Formula & Space group & System & Method & Result \\
\hline
L12 TaCo$_3$ & Pm$\bar{3}$m, No. 221 & $\mathrm{As_{Co}}$, substitution level 1/24 & PET-OMat-S (machine-learned potential) & substitution energy 0.1 eV \\
LaCrCl3F3 & Fmm2 & - & RS-DDH & calculated band gap 5.0 eV \\